α-cristobalite SiO2(101) with an F coverage of 4.9 nm⁻², ligand transfer F* + SiCl3(CH3) → Cl* + SiFCl2(CH3), which hands Cl to a top Si atom (originally bonded to 3 O and 1 F), 1.63 nm² cell by HSE06-D3(BJ)//r²SCAN+rVV10 (remark: r2SCAN+rVV10 missed its lab check on barriers) → E_a from the adsorbed state 2.10 eV, transition-state energy relative to the separated reactants 1.66 eV, reverse activation barrier relative to the adsorbed products 1.99 eV, overall energy barrier, desorption included (largest energy rise from any state to any later state) 2.10 eV
wz-Al0.75Sc0.25N with a cation-site Y concentration of 8.33%, (0001) film at +3% biaxial strain, one quasi-random Al32Sc12Y4N48 cell, uniform polarization reversal through the layered hexagonal structure by GGA-PBEsol (remark: the same calculation in r2SCAN+rVV10 missed its lab check; real films switch at far lower fields) → intrinsic coercive field for forward switching, from the steepest slope of the energy path 9.9 MV/cm, intrinsic E_c from the steepest slope of the path (backward) 8.7 MV/cm
the reaction Ti(CH3CH(CH3)O)2N* + H* → Ti(CH3CH(CH3)O)N* + CH3CH(CH3)OH* on N/Ti-terminated TiN(100) by harmonic transition-state theory on optB88-vdW//rev-vdW-DF2 (remark: the same calculation in rev-vdW-DF2 missed its lab check on barriers; the saddle is only one stage's, and another may be higher; DFT didn't follow the whole path) → log10(k_f/s⁻¹) at 200 °C, per site at unit coverages -9.2, log10(k_f/s⁻¹) at 300 °C, per site at unit coverages -5.4, log10(k_f/s⁻¹) at 400 °C, per site at unit coverages -2.7
wurtzite GaN (space group No. 186), silver interstitial (Ag_i), net spin 1 μB at charge +2 and 0 μB at charge +1 by HISS (remark: such values missed their lab check) → vertical emission energy for radiative capture of an electron by the defect in charge state +2 2.88 eV, vertical defect-to-conduction-band transition energy, initial charge +1 4.04 eV, optical ionization energy (vertical) for hole detrapping from charge +2 1.18 eV
β-Ga2O3, nickel replacing gallium (NiGa), octahedral Ga site, charge -1, 2 unpaired electrons, no free-carrier scattering, averaged over directions by HSE06 (partly with r²SCAN force constants) + T-matrix and Boltzmann transport (remark: the same calculation in r2SCAN missed its lab check on dopants that give free carriers; the defect's scattering is probably a little low; leaves out scattering by the defect's spin or reorientation) → defect density threshold for 10% suppression of κ_ph at T = 300 K 5e+20 cm^-3
amorphous InGaZnO4 of low density (5.53 g/cm³), O atom (bonded to 3 In and 1 Zn; 2.96 Å from the defect) at an O vacancy holding one H (charge +1; as H on metal; the missing O was bonded to 3 In and 1 Ga; nearest metals Ga at 1.9 Å, In at 2.3 Å, In at 2.4 Å, In at 2.5 Å and In at 3.0 Å) by LAK on r²SCAN geometries (remark: such values missed their lab check; a learned potential made the glass; the sign means little, as η is near 1) → ¹⁷O quadrupolar coupling constant C_Q -1.67 MHz
the Al vacancy on Al/Zr-terminated CrB-type ZrAl(001), ideal cut by GGA-PBEsol (remark: the same calculation in r2SCAN missed its lab check on pure metals' adatoms; this ideal face wouldn't be stable in equilibrium) → energy barrier to migration parallel to [100] 0.87 eV, effective diffusion barrier along [100], formation energy plus migration barrier, stoichiometric crystal at 300 °C 1.53 eV
gas-phase reaction As(vinyl)Cl2 → AsCl2 + vinyl by PBE0-D3(BJ) → As-C internuclear distance to the outgoing ligand in the undissociated reactant 1.927 Å, total Wiberg-Mayer bond order to the dissociating ligand 0.96, relaxed force constant of the bond that breaks 269 N/m, Σq_Bader over the atoms of the leaving ligand, reactant state -0.26 e, electronic bond dissociation energy without fragment relaxation 311 kJ/mol
Al (space group No. 225), in hydrostatic tension by r²SCAN → elastic strain energy per atom at an average linear strain of 12% 389.1 meV atom⁻¹, elastic strain energy per atom at an average linear strain of 14% 492.0 meV atom⁻¹, elastic strain energy per atom at an average linear strain of 16% 597.2 meV atom⁻¹
polar orthorhombic (Pca21) ZrO2 with Ca on 3.12% of the cation sites and compensating vacancies on 1.56% of the O sites, (001) film at -2% biaxial strain, one quasi-random Zr31CaO63 cell, uniform polarization reversal with the polar and spacer layers swapping roles by r²SCAN+rVV10 (remark: not checked against measurements) → transition-state energy for polarization switching, relative to the initial polar state 46.5 meV per formula unit, reaction energy of polarization switching, E_final − E_initial, without dopant rearrangement 24.1 meV per formula unit, spontaneous polarisation along c, taken as half the switched charge 55.1 μC/cm²
isolated neutral Na–Bi diatomic system, lowest electronic state found, relative to the separate atoms by scalar-relativistic Hartree-Fock (remark: not checked against measurements; lacks spin-orbit coupling, which matters here) → interatomic potential energy U(r) at r = 0.9 Å 195.6 eV, interatomic potential energy U(r) at r = 1 Å 125.8 eV, interatomic potential energy U(r) at r = 1.1 Å 81.83 eV, interatomic potential energy U(r) at r = 1.2 Å 54.33 eV, interatomic potential energy U(r) at r = 1.3 Å 37.00 eV, interatomic potential energy U(r) at r = 1.4 Å 25.86 eV
polar orthorhombic HfO2 (space group 29) with a cation-site Ti fraction of 6.25%, (111) film at -2% biaxial strain, one quasi-random Hf30Ti2O64 cell by GGA-PBEsol (remark: not checked against measurements) → unit-cell edge length a 5.172 Å, b 4.961 Å, lattice parameter c 4.993 Å
HfO2/SiO2 on Si(110), model's 4 Si atoms bonded to three Si and one H in the Si in a stack by PBEsol on HSE06 geometries (remark: atoms' shifts narrowly missed their lab check; one small model of the interface; the frozen core made Si's shifts 12% too large in test molecules) → average initial-state Si 2p core-level shift relative to the mean binding energy inside the silicon -0.45 eV, min. initial-state Si 2p CLS (vs. Si interior average) -0.68 eV, max initial-state ΔE_B(Si 2p) relative to the mean E_B inside the Si -0.20 eV
an isolated pair of neutral H and Ar atoms, lowest electronic state found, relative to the separate atoms by scalar-relativistic PBE0 (remark: not checked against measurements) → interatomic potential energy U(r) at r = 0.25 Å 313.6 eV, interatomic potential energy U(r) at r = 0.3 Å 224.5 eV, interatomic potential energy U(r) at r = 0.35 Å 165.1 eV, interatomic potential energy U(r) at r = 0.4 Å 122.9 eV, interatomic potential energy U(r) at r = 0.45 Å 92.10 eV, interatomic potential energy U(r) at r = 0.5 Å 69.36 eV
clean InAs(110), reaction Al (adatom) + In (top layer) → Al (top layer) + In (adatom) (an adatom's exchange into the top layer), 1.57 nm² cell by transition-state theory on HSE06-D3(BJ)//r²SCAN+rVV10 (remark: not checked against measurements; its electronic state is in doubt) → log10 of the rate constant in s⁻¹ at 400 °C 7.7, log10 of the rate constant in s⁻¹ at 550 °C 8.6, log10 of the rate constant in s⁻¹ at 700 °C 9.2
P21/c monoclinic ZrO2 with 12.5% Gd and 6.25% Ce cation-site substitution and 3.12% compensating O-site vacancies, stress-free, one quasi-random Zr26Gd4Ce2O62 cell by r²SCAN+rVV10 → mass density ρ 6.079 g/cc, effective IR-active phonon frequency 321 cm⁻¹
c-Si, hafnium interstitial (Hf_i), charge 0, spin 1, about C3v symmetry, nucleus: Hf with 10 Si at 2.47 to 2.82 Å, part of the defect and with the most spin by HSE (remark: hardly checked against measurements for such a metal; the ground state is unsure; sensitive to the k-mesh; rough, as it's sensitive to the k-mesh; the orbital term is left out, and may be large; the isotropic part lacks core polarization) → A_iso(¹⁷⁷Hf) -3.66 MHz, ¹⁷⁷Hf anisotropic hyperfine parameter b (A∥ = a + 2b) -1.92 MHz
InMe3 adsorbed on amorphous Al2O3 with 7.2 F per nm², coverage 0.90 per nm², intact by HSE06-D3//r²SCAN+rVV10 (remark: not checked against measurements; one small patch, and a learned potential made the glass; the surface is metastable, as it has a lower form; at best metastable, as a reacted form is lower in r2SCAN+rVV10; a bond of the surface opens) → E_slab+ads − E_slab − E_ads,free -0.98 eV
the gas-phase reaction Co(CO)2(NO)(PEt3) → Co(CO)(NO)(PEt3) + CO by a collision-limit estimate on ωB97M-V//PBE0-D3(BJ) (remark: not checked against measurements; the functionals disagree widely; spin-contaminated) → upper bound on log10(k∞/s⁻¹) at 200 °C 5.0, upper bound on log10(k∞/s⁻¹) at 300 °C 7.4, upper bound on log10(k∞/s⁻¹) at 400 °C 9.0
(CH3)2NNH2* dissociation into N(CH3)2* and NH2* on N-precovered Rh(111) (6.0 N/nm²), 1.01 nm² cell by harmonic transition-state theory on rev-vdW-DF2 (remark: this method missed its lab check on clean surfaces' barriers; the layer has a lower arrangement that the search missed; the layer rearranges into a higher form than its reference, and a lower one may exist) → log10(k_f/s⁻¹) at 200 °C 7.9, log10(k_f/s⁻¹) at 300 °C 9.0, log10(k_f/s⁻¹) at 400 °C 9.9, log10 of the site-normalized backward rate constant in s⁻¹ at unit coverages, 300 °C 5.1
bare NiSi(010), in the setting Pnma, whose b is the shortest axis, In atom (bonded to 2 C, and to 2 Ni of the surface) of intact adsorbed InMe3, coverage 0.89 per nm² by RPBE ΔSCF on r²SCAN+rVV10 geometries (remark: its lab check passed, but had no case like this; the thin slab distorts; the surface is metastable, as it has a lower form; partly dissociated, with a bond stretched by over 18%; its calibration, in a metal, may not carry over; at best metastable, as a reacted form is lower) → In 3d5/2 BE (vs. E_F, one-point calibration to experiment) 443.82 eV
gaseous RhOCl, name: chlorooxorhodium by CCSD(T)//ωB97X-D3(BJ) (remark: not checked against measurements; a ground state's spin is unsure; spin-contaminated) → adiabatic ionization energy 9.95 eV
a Si dangling bond (backed by two C and one N) near the interface of nitrided SiO2 on 4H-SiC(11-20), 0.6 Å into the 4H-SiC from interface 1, total charge 0, reaction: Si• + H2O → Si-OH + H by HSE06 + transition-state theory with a kT/h prefactor (remark: one path at one site in one model; an end point may not be fully relaxed; more than one step, with one saddle converged; not checked against measurements) → lg(k_f/s⁻¹), ZPE-corrected, at 125 °C 3.5, lg(k_f/s⁻¹), ZPE-corrected, at 400 °C 7.6, log10 of the ZPE-corrected reverse rate constant in s⁻¹ at 125 °C 1.6, log10 of the ZPE-corrected reverse rate constant in s⁻¹ at 400 °C 6.4
Ir(111) with one fcc-bound O atom per four top-layer Ir atoms (2×2 periodicity), O atom (bonded to N) of intact adsorbed NO, coverage 0.98 per nm² by r²SCAN+rVV10 → r(O-N) 1.15 Å, perpendicular height above the outermost heavy atom of the adsorbate-free substrate 1.9 Å